With GW (G₀W₀@r²SCAN), we obtain for InTlCl3 (space group R3, rhombohedral) a calculated band gap of 3.6 eV.
With M05-2X, we obtain for Se5S3 (space group P1, triclinic) (at 8 GPa) a calculated smallest direct gap of 4.192 eV.
With GGA-PBEsol, we obtain for Pt3Ti2 (space group C2/m, monoclinic) a lowest optical phonon at the zone centre (negative if imaginary) of 100.6 cm⁻¹, an electron-phonon coupling constant λ of 0.630 and an electrons' mean free path at 300 K of 2.702 nm.
Calculations on PbSn4 (space group I4/m, tetragonal) with WC (remark: doubtful) yield a density of states within about 0.4 eV of the Fermi level of 0.458 states/eV per atom.
With r²SCAN, we obtain for WVC2 (space group R-3m) a resistivity times mean free path, ρλ (in the basal plane) of 5.691 10⁻¹⁶ Ω m² and a resistivity times mean free path, ρλ (along c) of 6.006 10⁻¹⁶ Ω m².
With MACE-MPA-0 (machine-learned potential), we obtain for Sn3Ca2O8 (space group C2/m, monoclinic) a formation energy of -2.3 eV/atom.
Calculations on Ga3PdIr2 (space group P4/mmm, tetragonal) with r²SCAN yield a lattice constant a of 2.918 Å, a lattice constant c of 9.947 Å, a density of 13.73 g/cm³, a mean distance to the nearest neighbour of 2.632 Å and a mean distance from Ga to its 12 nearest neighbours of 2.737 Å.
Calculations on Sc2CdO (space group R3m, rhombohedral) with r²SCAN yield a resistivity times mean free path, ρλ (in the basal plane) of 13.53 10⁻¹⁶ Ω m² and a resistivity times mean free path, ρλ (along c) of 43.29 10⁻¹⁶ Ω m².